First-principles data

4H-SiC, defect pair of chlorine incorporated on the carbon sublattice and magnesium incorporated on the silicon sublattice, global-minimum configuration found for each charge state by DD-r²SCAN (remark: not checked against measurements) => E(0/-) - E_VBM 2.98 eV, pressure coefficient of ε(0/-1) − EV 7 meV/GPa, ∂(E_CBM − ε(0/-1))/∂P -4 meV/GPa
1T-HfS2 (space group P-3m1), silicon incorporated on the sulfur sublattice by HSE06 (remark: a charge may not be stable) => E(0/-) - E_VBM 1.49 eV, E_CBM - E(0/-) 0.37 eV, E(-/2-) - E_VBM 1.70 eV, E_CBM - E(-/2-) 0.16 eV
ceria (CeO2), platinum interstitial by HSE06 (remark: a lower state may be missing; spin-orbit coupling matters here, and is left out; less sure for a partly filled d or f shell; r2SCAN misplaces the host's 4f levels; an unsure finite-size correction; the host's gap may be too narrow; this method missed its lab check) => E(6+/4+) - E_VBM 0.31 eV, E_CBM - E(6+/4+) 3.32 eV
rhombohedral perovskite AlLaO3, missing lanthanum atom, total spin moment of 5 μB in the +2 charge state and 4 μB in the +1 charge state by DD-r²SCAN => E(2+/+) - E_VBM 0.69 eV, E_CBM - E(2+/+) 5.56 eV
c-Si, defect pair of substitutional gallium and an iron interstitial, total spin moment of 4 μB in the +1 charge state and 3 μB in the 0 charge state by DD-r²SCAN => E(+/0) - E_VBM 0.19 eV, E_CBM - E(+/0) 0.96 eV
alpha-Al2O3 (space group R-3c), magnesium incorporated on the aluminum sublattice, total spin moment of 2 μB in the +1 charge state and 1 μB in the 0 charge state by HISS (remark: this method missed its lab check) => E(+/0) - E_VBM 0.75 eV, E_CBM - E(+/0) 8.69 eV
yttrium aluminum garnet (Al5Y3O12), strontium incorporated on the aluminum sublattice, substitutional site 16a, coordination number 6 with O ligands, mean bond length at the site 1.92 Å by DD-RSH-CAM (remark: the host's gap may be too wide; this method missed its lab check) => E(+/-) - E_VBM 2.08 eV, E_CBM - E(+/-) 6.00 eV
tungstenite (WS2) (space group P6_3/mmc), missing sulfur atom, total spin moment of 0 μB in the 0 charge state and 1 μB in the -1 charge state by r2SCAN (remark: this method missed its lab check) => E(0/-) - E_VBM 0.89 eV, E_CBM - E(0/-) 0.20 eV
amorphous GeSe2 with one added Ir atom, most stable site in each amorphous cell, cell-averaged by r²SCAN+rVV10 on r²SCAN geometries (remark: not checked against measurements; a learned potential made the glass; the guest binds to a flaw of the glass in some cells; inside a band) => E(2+/+) - E_VBM -0.47 eV
ZrPbO3 (space group Pbam), platinum interstitial by r²SCAN with HSE06 band edges (remark: a lower state may be missing; spin-orbit coupling matters here, and is left out; less sure for a partly filled d or f shell; the host's gap is unsure) => E(2+/0) - E_VBM 1.93 eV, E_CBM - E(2+/0) 1.93 eV, E(0/2-) - E_VBM 3.19 eV, E_CBM - E(0/2-) 0.67 eV, E(2-/4-) - E_VBM 3.47 eV, E_CBM - E(2-/4-) 0.38 eV
anatase (TiO2), cobalt incorporated on the titanium sublattice by DD-RSH-CAM (remark: less sure for a partly filled d or f shell; this method missed its lab check) => E(4+/3+) - E_VBM 1.04 eV, E_CBM - E(4+/3+) 3.62 eV
Pb2ZrTiO6 (space group R3m), Ru on Zr's site by HSE06 (remark: less sure for a partly filled d or f shell; the host's gap is unsure) => E(+/0) - E_VBM 1.55 eV, E_CBM - E(+/0) 2.37 eV, E(0/-) - E_VBM 2.05 eV, E_CBM - E(0/-) 1.86 eV, E(-/2-) - E_VBM 2.35 eV, E_CBM - E(-/2-) 1.57 eV